Sr₈GaAl₂ in C2/m
functional: DFT-r2SCAN
volume: 39.5 Å³ per atom

TlAl(SO4)2 in P-3m1
functional: r²SCAN shifted to the HSE06 gap + SOC
onset of direct absorption at 1 per μm: 6.77 eV
calculated onset above band gap: 0.44 eV
onset of direct absorption at 10 per μm: 6.94 eV
direct absorption at 589 nm: 0.00 per μm
efficiency of an ideal solar cell 0.5 μm thick by direct absorption: 0.0 %

CsRbPtSe₂ in Imm2
functional: r²SCAN+rVV10
formation energy: -1.06 eV per atom

CsYZnTe3 in Cmcm
functional: DFT-HSE06
calculated band gap: 2.11 eV

Ag2AuS2 in I4/mmm
functional: r²SCAN+rVV10
remark: metallic, and in good metals electrons carry most of the heat
bulk over shear modulus: 4.60
longitudinal sound speed: 3.22 km/s
transverse sound speed: 1.32 km/s
mean sound speed: 1.50 km/s
Debye temperature: 163 K
minimum lattice thermal conductivity: 0.44 W/(m K)

V₂Si in Pnma
functional: DFT-r2SCAN
electrons per atom (filled shells, V 3d): 4.0
band centre from the Fermi level (filled shells, V 3d): -2.00 eV
electrons per atom (filled shells, Si 3p): 3.1
band centre from the Fermi level (filled shells, Si 3p): -3.95 eV

Y₃Pd₂Ga₄ in C2/m
functional: DFT-r2SCAN
permittivity at 633 nm (ε1): -6.7
permittivity at 633 nm (ε2): 18

Cs₂S₂O₆ in P6₃mc
functional: DFT-r2SCAN
electron density of states mass: 1.0 m_e
effective density of conduction states at 300 K: 2.7e+19 per cm³
distance to the next conduction band: 0.00 eV
hole mass: 3.4 m_e
hole density of states mass: 4.1 m_e
effective density of valence states at 300 K: 2.1e+20 per cm³